DFT results

Q: What does HSE06+BSE give for Be8Se7O [P3m1, #156]?
A: The RI at 589 nm (incl. excitons) is 2.587.

Task: estimate the hybrid DFT (HSE06) result for Cs4K3RbTe4 [P-43m] (remark: doubtful: it includes the strain energy of another functional's geometry).
Answer: E_mix (ref. CsRbTe and CsKTe, both F-43m) 0.402 meV per atom